First-principles data

rock-salt ZrC (space group Fm-3m), (110) surface, 8.3 Å film by PET-OMAD-S (machine-learned potential) → surface energy σ 3.45 J m⁻²; vs measured: ZrC (Fm-3m): mean surface energy = 0.9 J/m²
TiOsP (space group P31m, no. 157), neutral vacancy on the Os sublattice (V_Os), supercell size: 27 atoms by WC → electronic density of states near the Fermi level (within about 0.4 eV) 0.617 states/eV per atom
YSc2N3 (space group C2/c, no. 15) by PET-MAD-S 1.6 (machine-learned potential) → G_H 141.7 GPa, isotropic Young's modulus in the Voigt–Reuss–Hill (VRH) scheme 332.7 GPa, Hill-averaged Poisson ratio 0.174
ordered In0.5Ga0.5 (space group Pm-3m, no. 221), (1 1 0) surface, 15.0 Å thin film by PBEsol → surface energy σ 0.43 J m⁻²